Computed values

Task: estimate the r²SCAN+U result for Au1 Cu1 O5 V1 (#12).
Answer: net magnetization 0.00 μB/atom

Task: estimate the r²SCAN+U result for Co1 Cu1 F3 (#11) (remark: the magnetic order is undecided).
Answer: net magnetization 0.60 μB/atom

Task: estimate the DFT (r2SCAN) result for cubic perovskite BaNbO₃ (#221).
Answer: net magnetization 0.00 μB/atom

Task: estimate the DFT-PBEsol result for H1 Ni1 Pd5 Tl2 (#123).
Answer: net magnetization 0.05 μB/atom

Q: What does HSEsol give for RbPaS3 (Pnma)?
A: The net magnetization is 0.00 μB/atom.

Task: estimate the r²SCAN+U result for Li2 Ni2 O12 S3 (#60).
Answer: net magnetization 0.00 μB/atom

Task: estimate the DFT (r2SCAN) result for SrY₂O₄ (strontium yttrium oxide) (#62).
Answer: net magnetization 0.00 μB/atom

Q: What does DFT (r2SCAN) give for C2 Cr5 Se1 (#1)?
A: The net magnetization is 0.51 μB/atom.

Task: estimate the r²SCAN+U result for Hf1 Mn7 O12 (#205).
Answer: net magnetization 1.45 μB/atom

Q: What does DFT (r2SCAN) give for Na1 O5 Pb3 Pm1 (#11) (remark: 4f moments left out)?
A: The net magnetization is 0.00 μB/atom.

Task: estimate the DFT (r2SCAN) result for In2 N3 Sc2 (#166).
Answer: net magnetization 0.00 μB/atom

Q: What does DFT (r2SCAN) give for Ag7 Al1 F27 Fe3 Mg7 O3 (#143)?
A: The net magnetization is 0.00 μB/atom.

Task: estimate the r²SCAN+rVV10 result for B1 In1 S3 (#9).
Answer: net magnetization 0.00 μB/atom

Task: estimate the r²SCAN+rVV10 result for Fr2 K1 Sb1 (#194).
Answer: net magnetization 0.00 μB/atom

Q: What does r²SCAN+U give for F6 La1 Mn1 (#2)?
A: The net magnetization is 0.00 μB/atom.

Q: What does DFT (r2SCAN) give for Si2 W5 (#127)?
A: The net magnetization is 0.00 μB/atom.

Q: What does DFT (r2SCAN) give for spinel CuRh₂Se₄?
A: The net magnetization is 0.00 μB/atom.

Q: What does r²SCAN+rVV10 give for Ag1 Bi9 Li26 (#189)?
A: The net magnetization is 0.00 μB/atom.

Q: What does DFT (r2SCAN) give for Ge1 Hf6 V2 (#187)?
A: The net magnetization is 0.00 μB/atom.

Task: estimate the DFT (r2SCAN) result for Sr3VSb3 (I-4m2) (remark: the magnetic order is undecided).
Answer: net magnetization 0.00 μB/atom

Task: estimate the DFT (r2SCAN) result for Cr6 Ge6 Hf1 Ti5 (#11).
Answer: net magnetization 0.00 μB/atom

Q: What does DFT (r2SCAN) give for Ba3 Bi1 O4 Sn1 (#2)?
A: The net magnetization is 0.00 μB/atom.

Q: What does DFT (r2SCAN) give for Zr8CoPd8CuPb8 (P-42m)?
A: The net magnetization is 0.00 μB/atom.

Task: estimate the rev-vdW-DF2 result for As2 Ge1 S1 (#164).
Answer: net magnetization 0.00 μB/atom

Q: What does DFT (r2SCAN) give for Al1 Co2 Si2 (#164)?
A: The net magnetization is 0.00 μB/atom.

Q: What does r²SCAN+rVV10 give for Ag2Cu2O2(SeO3) (P-1)?
A: The net magnetization is 0.00 μB/atom.

Task: estimate the DFT (r2SCAN) result for Ga1 Mn2 N1 (#194).
Answer: net magnetization 0.00 μB/atom

Task: estimate the DFT (r2SCAN) result for Ag3 B2 (#127).
Answer: net magnetization 0.00 μB/atom

Q: What does r²SCAN+U give for CuAl2O4 (P42/mcm)?
A: The net magnetization is 0.00 μB/atom.

Task: estimate the r²SCAN+rVV10 result for Cu1 O7 Ta1 W1 (#15).
Answer: net magnetization 0.00 μB/atom

Q: What does DFT (r2SCAN) give for Co4 Ni1 (#11)?
A: The net magnetization is 1.56 μB/atom.

Task: estimate the r²SCAN+rVV10 result for Cd1 Cr2 Te4 (#227).
Answer: net magnetization 0.86 μB/atom